Computed values

At the r2SCAN meta-GGA level, Ni7Sn2GeAs2 in I4/mmm shows a mean Ni Bader volume of 12.3 Å^3, a mean Sn Bader volume of 20.9 Å^3, a mean Ge Bader volume of 12.6 Å^3 and a mean As Bader volume of 20.3 Å^3.
According to r²SCAN+rVV10, Y2SnI2 in P-3m1 has a mean Y Bader volume of 17.2 Å^3, a mean Sn Bader volume of 42.8 Å^3 and a mean I Bader volume of 48.9 Å^3.
According to r2SCAN meta-GGA, La3Ni4Cu2 in C2/m has a mean La Bader volume of 22.6 Å^3, a mean Ni Bader volume of 16.5 Å^3 and a mean Cu Bader volume of 16.8 Å^3.
According to r²SCAN+rVV10, Fr2SnAt2Cl2 in I4/mmm has a mean Fr Bader volume of 44.2 Å^3, a mean Sn Bader volume of 23.1 Å^3, a mean At Bader volume of 63.0 Å^3 and a mean Cl Bader volume of 32.1 Å^3.